MgNbFeCo [P4/nmm] (1/1 SL) was studied in GGA-PBEsol, where its electronic density of states near the Fermi level (within about 0.4 eV) equals 0.508 states/eV per atom. CaCoAuSiGe [P-4m2] (4/4 SL) was studied in GGA-PBEsol, where its electronic density of states near the Fermi level (within about 0.4 eV) equals 0.575 states/eV per atom, its spin polarisation near the Fermi level equals -16.18 % and its largest atomic spin magnetic moment equals 1.114 μ_B. ordered InSb0.5As0.5 [P4/mmm] (3/3 SL) was studied in HSE, where its electronic density of states near the Fermi level (within about 0.4 eV) equals 0.436 states/eV per atom. Within HSE, LiPdCu6 [P4/mmm] (1/1 SL) is found to have an electronic density of states near the Fermi level (within about 0.4 eV) of 0.203 states/eV per atom.